Computed values

| Crystal | Space group | System | Method | Remark | Result | experiment |
|---|---|---|---|---|---|---|
| Ga6AsP5 | C222 | -1.6% uniaxial strain along [010] | LDA | - | theoretical smallest valence-to-conduction band gap at the same k-point 1.288 eV | - |
| SbAgSe<sub>2</sub> | R-3m | - | SevenNet-0 (machine-learned potential) | - | formation energy per atom -0.20 eV per atom | SbAgSe2 (Fm-3m): formation enthalpy -91 kJ/mol (298 K, EMF) |
| Cr<sub>2</sub>S<sub>3</sub>Se | P3m1 | - | rev-vdW-DF2 | doubtful: the gap is so narrow that the bands may be inverted | hole eff. mass (directional harmonic avg.) 2.273 m₀ | - |
| Ga<sub>3</sub>Hf<sub>2</sub>Si | Fddd | - | r²SCAN | - | formation energy per atom -0.27 eV per atom | - |
| Hf<sub>4</sub>C<sub>3</sub> | R-3m | - | mBEEF | - | density of states within about 0.2 eV of the Fermi energy 0.379 states/eV per atom | - |
| Ti2SiPTe2 | P-4m2 | - | rVV10 | - | average volume per atom 21.0 Å^3/atom | - |
| Hf<sub>3</sub>YN<sub>4</sub> | P6<sub>3</sub>/mmc | - | PET-OMAD-S (machine-learned potential) | - | second-order elastic constant C<sub>44</sub> 166.1 GPa; Poisson's ratio (Voigt–Reuss–Hill average) 0.231; longitudinal wave velocity of the polycrystalline aggregate 6.023 km/s; shear sound speed (polycrystalline) 3.561 km/s; elastic Debye temperature θ<sub>D</sub> 513.6 K | - |
| Ga<sub>5</sub>In<sub>2</sub>As<sub>6</sub>Sb | R3m | - | HSE06 | - | theoretical VBM–CBM gap 0.32 eV | - |
| In<sub>4</sub>Ag<sub>5</sub>Ni | C2/m | (001) in-plane biaxial strain of +1.2% | HSEsol | doubtful | E<sub>strained</sub> − E<sub>unstrained</sub> 1.963 meV atom⁻¹ | - |
| PtNb2Se6 | C2/m | - | r²SCAN+rVV10 | doubtful: it includes the strain energy of another functional's geometry | formation energy per atom -0.73 eV per atom | - |
| Kr | R-3m | - | HSE06+D3 | - | average volume per atom 55.8 Å^3/atom | - |
| Co<sub>2</sub>W<sub>2</sub>NbTa<sub>3</sub> | Pmm2 | in the unit cell of Ta<sub>3</sub>NbW<sub>2</sub>Ru<sub>2</sub> | HSE06 | - | net magnetic moment μ 0.31 μB/atom | - |